According to HSE06@PBE, SnZn2SiO6 (space group R3) (+2.4% biaxial strain parallel to (0001)) has a calculated smallest direct gap of 3.918 eV.
According to DFT-PBE, CuPt-ordered InAlP2 (space group R3m) (+0.75% uniaxial strain along [11-20]) has a lattice constant a of 4.049 Å, a lattice constant c of 19.86 Å, a density of 3.583 g/cm³, a mean distance to the nearest neighbour of 2.428 Å, a shortest distance from In to its first shell of neighbours of 2.528 Å and a longest distance from In to its first shell of neighbours of 2.582 Å.
At the MACE-MPA-0 (machine-learned potential) level, LaTm (space group P-6m2) shows a volume of 34 Å³/atom.
At the GFN1-xTB (tight binding) level, Al2GaAs3 (space group I-4m2) (under uniaxial strain of -1% in the [001] direction) shows a volume of 22 Å³/atom.